{"formula": "Zr4GaGe7", "sg": "C2", "case": "titanium substituting for zirconium (Ti_{Zr}) (next to 10 Ge), 1 out of 16", "xc": "DFT-r2SCAN", "unit-cell edge length a [Å]": 5.360, "b-axis length [Å]": 5.358, "unit-cell parameter c [Å]": 15.29, "mean distance between the dopant and its 10 nearest neighbours [Å]": 2.854, "ΔV_atom/V_atom [%]": -0.649}
{"formula": "TlIn4I5", "sg": "Immm", "xc": "DFT-r2SCAN", "unit-cell edge length a [Å]": 4.943, "b-axis length [Å]": 6.989, "unit-cell parameter c [Å]": 24.71}
{"formula": "LaCo2", "sg": "Fd-3m", "case": "nickel substituting for cobalt (Ni_{Co}), 1 out of 16", "xc": "DFT-PBEsol", "unit-cell edge length a [Å]": 7.139, "mean distance between the dopant and its 6 nearest neighbours [Å]": 2.537, "ΔV_atom/V_atom [%]": -0.166}
{"formula": "MoCo4Pt", "sg": "F-43m", "xc": "DFT-r2SCAN", "remark": "doubtful", "unit-cell edge length a [Å]": 6.650}
{"formula": "MgSc3Pt2", "sg": "Pmc21", "xc": "DFT-r2SCAN", "unit-cell edge length a [Å]": 4.414, "b-axis length [Å]": 8.152, "unit-cell parameter c [Å]": 6.674}
{"formula": "Na2HSI", "sg": "P21/m", "case": "P substituting for S, 1 in 8", "xc": "DFT-HSE06", "unit-cell edge length a [Å]": 7.247, "b-axis length [Å]": 4.563, "unit-cell parameter c [Å]": 7.851, "mean dopant–nearest-neighbour distance [Å]": 1.429, "ΔV_atom/V_atom [%]": 0.908}
{"formula": "PdAgO2", "sg": "C2/m", "xc": "DFT-r2SCAN", "unit-cell edge length a [Å]": 13.08, "b-axis length [Å]": 3.031, "unit-cell parameter c [Å]": 6.172}
{"formula": "Na2PtS2", "sg": "Cmc21", "case": "chlorine substituting for sulfur (Cl_{S}) (7-fold site), 1 out of 12", "xc": "DFT-r2SCAN", "unit-cell edge length a [Å]": 3.584, "b-axis length [Å]": 10.37, "unit-cell parameter c [Å]": 10.84, "mean distance between the dopant and its 2 nearest neighbours [Å]": 2.624, "ΔV_atom/V_atom [%]": 0.627}
{"formula": "AgNO3", "sg": "P21212", "case": "sodium substituting for silver (Na_{Ag}), 1 out of 8", "xc": "DFT-r2SCAN", "unit-cell edge length a [Å]": 3.842, "b-axis length [Å]": 6.466, "unit-cell parameter c [Å]": 5.264, "mean distance between the dopant and its 6 nearest neighbours [Å]": 2.399, "ΔV_atom/V_atom [%]": -0.648}
{"formula": "Ta2FeIr2NiZn2", "sg": "P-4m2", "xc": "DFT-PBEsol", "unit-cell edge length a [Å]": 3.995, "unit-cell parameter c [Å]": 6.876}
{"formula": "PuTe2", "sg": "P4/nmm", "xc": "DFT-PBEsol", "unit-cell edge length a [Å]": 4.364, "unit-cell parameter c [Å]": 8.720, "theoretical density [g/cm3]": 9.986, "mean nearest-neighbour (NN) spacing [Å]": 3.141, "shortest interatomic distance d_min [Å]": 3.086}
{"formula": "CaF2-type CoSi2", "xc": "DFT-r2SCAN", "unit-cell edge length a [Å]": 5.313, "theoretical density [g/cm3]": 5.098, "mean nearest-neighbour (NN) spacing [Å]": 2.300, "average distance d_avg from Si to the 4 nearest atoms [Å]": 2.300, "observed": "a = 5.356 Å (CaF2 structure, 298 K), density = 4.95 g/cm³ (cubic)"}